r2SCAN0 run on monoclinic Li₂CuO₂ (C2/m), sulfur substituting for oxygen, 1 in every 12 substituted finished: calculated energy gap between occupied and unoccupied states = 3.678 eV, net spin magnetisation per cell = 6 μB, largest single-site spin moment (m_max) = 0.756 μB
PBEsol+D3 run on orthorhombic LaSe₂ (Pma2) finished: calculated energy gap between occupied and unoccupied states = 0.115 eV
HSE06+D3(BJ) run on beta-GaS (P6₃/mmc), germanium substituting for sulfur, 1 in every 16 substituted finished: calculated energy gap between occupied and unoccupied states = 0.738 eV
HISS run on rhombohedral Mg₂YBiO₆ (R3) finished: calculated energy gap between occupied and unoccupied states = 4.155 eV
PBE0 run on Mg2CdSn3O6 (P1), N substituting for O (site 2 of 3), 1 in 12 finished: calculated energy gap between occupied and unoccupied states = 1.387 eV, net spin magnetisation per cell = 1 μB, largest single-site spin moment (m_max) = 0.272 μB
HSE06 hybrid DFT run on rhombohedral Mg₅ZnO₆ (R32), phosphorus substituting for oxygen (site 1 of 3), 1 in every 24 substituted finished: calculated energy gap between occupied and unoccupied states = 1.557 eV, net spin magnetisation per cell = 1 μB, largest single-site spin moment (m_max) = 0.334 μB
BEEF-vdW run on Bi2CuO4 (P4/ncc) (remark: not the ground state) finished: calculated energy gap between occupied and unoccupied states = 0.034 eV
r2SCAN meta-GGA run on monoclinic MgNiP₂O₇ (C2) (remark: doubtful: two programs disagree under PBEsol) finished: calculated energy gap between occupied and unoccupied states = 2.958 eV
DFT-LDA run on tetragonal LuGe₂TaO₈ (I-4), neutral vacancy on the germanium sublattice (site 2 of 2), calculated in a cell of 24 atoms finished: calculated energy gap between occupied and unoccupied states = 0.000 eV
rev-vdW-DF2 run on orthorhombic CaCuBi (Pnma), neutral vacancy on the calcium sublattice, calculated in a cell of 24 atoms finished: calculated energy gap between occupied and unoccupied states = 0.000 eV
r2SCAN meta-GGA run on open-framework Si (Si24), substitutional silver (site 1 of 3), with 4.17% silver finished: calculated energy gap between occupied and unoccupied states = 0.000 eV
DFT-LDA run on Bi3InTe6 (Cmc21), Sn substituting for Bi (site 1 of 2), 1 in 12 finished: calculated energy gap between occupied and unoccupied states = 0.000 eV
DFT (PBEsol) run on orthorhombic In₄Ga₂PAs₅ (Pmm2), neutral vacancy on the indium sublattice (site 1 of 4), calculated in a cell of 24 atoms finished: calculated energy gap between occupied and unoccupied states = 0.000 eV
evGW0@r2SCAN run on hexagonal YGaO₃ (P6₃cm), iron substituting for gallium, 1 in every 6 substituted finished: calculated energy gap between occupied and unoccupied states = 4.124 eV
HSE06 hybrid DFT run on tetragonal LaNbO₄ (I4₁/a), rhenium substituting for niobium, 1 in every 8 substituted finished: calculated energy gap between occupied and unoccupied states = 2.437 eV, net spin magnetisation per cell = 2 μB, largest single-site spin moment (m_max) = 0.977 μB
BEEF-vdW run on rhombohedral Hg₂NiTeO₆ (R-3), neutral vacancy on the oxygen sublattice, calculated in a cell of 40 atoms (remark: not the ground state) finished: calculated energy gap between occupied and unoccupied states = 0.139 eV
r2SCAN+rVV10 run on SnGe3Si3 (Cm) finished: calculated energy gap between occupied and unoccupied states = 0.021 eV
SCAN+rVV10 run on Ta2NbVN4 (P-6m2), B substituting for N (next to 3 Ta and 3 V), 1 in 16 (remark: doubtful: the moment doesn't fit the electron count, so bands are partly filled on this k-mesh) finished: calculated energy gap between occupied and unoccupied states = 0.000 eV
DFT-LDA run on orthorhombic Pb₄SSe₃ (Pmm2) finished: calculated energy gap between occupied and unoccupied states = 0.133 eV, calculated maximum bandgap in the neighbourhood of the Fermi energy = 0.267 eV
r2SCAN meta-GGA run on monoclinic MoBr₄ (C2/m), selenium substituting for bromine (site 1 of 3), 1 in every 24 substituted finished: calculated energy gap between occupied and unoccupied states = 0.000 eV
r2SCAN meta-GGA run on InGa3Sb4 (P3m1), neutral Ga-on-In antisite, 32-atom cell finished: calculated energy gap between occupied and unoccupied states = 0.000 eV
DFT (PBEsol) run on orthorhombic ScCuZrSe₄ (Imma), strontium substituting for scandium, 1 in every 4 substituted finished: calculated energy gap between occupied and unoccupied states = 0.000 eV
DFT (PBEsol) run on rhombohedral Sc₆AlN₇ (R-3m), carbon substituting for nitrogen (site 1 of 4), with 14.3% carbon finished: calculated energy gap between occupied and unoccupied states = 0.000 eV
HSE06 hybrid DFT run on cubic Ba₂UZnO₆ (Fm-3m), neutral uranium-on-barium antisite defect, calculated in a cell of 40 atoms finished: calculated energy gap between occupied and unoccupied states = 1.871 eV, net spin magnetisation per cell = 4 μB, largest single-site spin moment (m_max) = 1.127 μB
WC run on zircon-type ZrSiO₄, carbon substituting for oxygen, 1 in every 24 substituted finished: calculated energy gap between occupied and unoccupied states = 0.979 eV
DD-RSH-CAM run on rhombohedral PtN₂O₂ (R-3m), nickel substituting for platinum, 1 in every 7 substituted finished: calculated energy gap between occupied and unoccupied states = 3.390 eV
r2SCAN0 run on trigonal Ga₁₆BiSe₁₅ (P3m1) finished: calculated energy gap between occupied and unoccupied states = 0.000 eV
r2SCAN meta-GGA run on monoclinic KICl₂ (C2/c), neutral vacancy on the chlorine sublattice, calculated in a cell of 32 atoms finished: calculated energy gap between occupied and unoccupied states = 1.265 eV
HSE06 hybrid DFT run on InAl3As2Sb2 (P-4m2), neutral As vacancy, 32-atom cell finished: calculated energy gap between occupied and unoccupied states = 0.000 eV
DFT (PBEsol) run on trigonal CdHgSSe (P3m1), tellurium substituting for sulfur (next to 4 Cd), 1 in every 9 substituted finished: calculated energy gap between occupied and unoccupied states = 0.000 eV
HISS run on monoclinic Sr₂FeAs₂O₆ (C2/m), neutral vacancy on the oxygen sublattice (3-fold site), calculated in a cell of 33 atoms finished: calculated energy gap between occupied and unoccupied states = 2.930 eV, net spin magnetisation per cell = 12 μB, largest single-site spin moment (m_max) = 3.556 μB
DD-RSH-CAM run on rhombohedral Tl₂HgGeBr₆ (R3), lead substituting for thallium (site 1 of 2), 1 in every 6 substituted finished: calculated energy gap between occupied and unoccupied states = 0.000 eV